Computed values

Task: estimate the r2SCAN+rVV10 result for the band of the rock of CH3 bonded to Si (the 2nd highest in wavenumber of 3 such; one mode per cell) at the reacting site after the step O-H* + SiMe3Cl → O-SiMe2Cl* + CH4 on amorphous SiO2 with 4.1 OH per nm² (1.5 nm² cell) (remark: not checked against measurements; one small patch, and a learned potential made the glass; the product may have lower forms).
Answer: integrated IR absorption intensity per cell, polarised along the surface normal 0.1 km/mol

Q: What does rev-vdW-DF2 give for the band of the twist of SiH2 bonded to C and Si (mixed with the rock of CH3 bonded to Si; one mode per cell) at the reacting site after the step SiH3CH3(g) → SiH2CH3* + H* (at the two atoms of one dimer (bare Si and bare Si)) on Si(001)-2×1 surface without adsorbates (in-plane cell area of 2.4 nm²) (remark: not checked against measurements; the product may have lower forms)?
A: The integrated IR absorption intensity per cell, polarised along the surface normal is 0.1 km/mol.

Task: estimate the r2SCAN+rVV10 result for the band of the rock of CH3 bonded to C (mixed with the C-C stretch of CH3 bonded to C; the lower in wavenumber of 2 such; one mode per cell) at the reacting site after the step OH* + EtSH → SEt* + H2O on hydroxylated monoclinic HfO2(-111), with 2.3 terminal OH and 2.3 bridging OH per nm² (1.3 nm² cell) (remark: not checked against measurements; the product may have lower forms).
Answer: integrated IR absorption intensity per cell, polarised along the surface normal 0.6 km/mol

Q: What does PBEsol give for the band of the twist of CH2 bonded to two C (one mode per cell) at the reacting site after the step N-H* + Si(nPr)Cl3 → N-Si(nPr)Cl2* + HCl on β-Si3N4(0001) surface terminated with 6.0 NH2 and 6.0 NH per nm² (in-plane cell area of 1.5 nm²) (remark: not checked against measurements; the product may have lower forms; rough, from few k-points)?
A: The in-plane IR intensity per cell (x + y) is 1.3 km/mol.

Task: estimate the PBEsol result for the band of the scissor of NH2 bonded to Al (4 modes per cell) at the reacting site after the step N-H* + HfCl4 → N-HfCl3* + HCl on NH2/H-terminated AlN(10-10) (one NH2 on each surface Al, one H on each surface N) (in-plane cell area of 0.9 nm²) (remark: not checked against measurements; the product may have lower forms; rough, from few k-points).
Answer: in-plane IR intensity per cell (x + y) 74 km/mol